DFT results

LDA gives orthorhombic Cd3 Pb1 Se1 Te3 [No. 25] (remark: doubtful: it includes the strain energy of another functional's geometry) a formation energy per atom of -0.3 eV atom⁻¹.
rMS-RPBEl gives Ir2Pt7 [P-31m] a formation energy per atom of 0.0 eV atom⁻¹.
MACE-MPA-0 (machine-learned potential) gives tetragonal Mo7 Ni1 [No. 123] a formation energy per atom of 0.1 eV atom⁻¹.
BEEF-vdW predicts that tetragonal Mg1 Zn1 Zr1 [No. 129] has a formation energy per atom of -0.1 eV atom⁻¹.
r2SCAN+rVV10 predicts that PtMo2Se4Te2 [P3m1] has a formation energy per atom of -0.3 eV atom⁻¹.
r2SCAN gives triclinic magnesium diarsenate (Mg₂As₂O₇) [No. 2] a formation energy per atom of -2.1 eV atom⁻¹.
PBEsol gives MnCo2Mg3 [P4/mmm] a formation energy per atom of 0.3 eV atom⁻¹.
PBEsol predicts that PtZn2Ga [P63/mmc] has a formation energy per atom of -0.4 eV atom⁻¹.